Calculated properties

r²SCAN run on low-density amorphous InGaZnO4 (5.24 g/cm³), O atom (bonded to 1 In and 2 Ga; 3.47 Å from the defect) at an O vacancy holding one H (charge -1; as H on metal; the missing O was bonded to 2 In and 1 Zn; nearest metals In at 1.6 Å, In at 1.8 Å, Zn at 2.2 Å, Zn at 2.6 Å and In at 3.4 Å) (remark: not checked against measurements; a learned potential made the glass; metals trap two of the electrons, and in HSE06 such forms are almost never as stable as charge +1; without the cell's charged background, about 0.2 eV higher per unit of positive charge; with the core hole its sign may differ) finished: initial-state O 1s binding energy relative to the average for oxygen in the defect-free film = 0.12 eV, O 1s binding energy shift in the initial-state approximation, relative to the same atom without the defect = 0.06 eV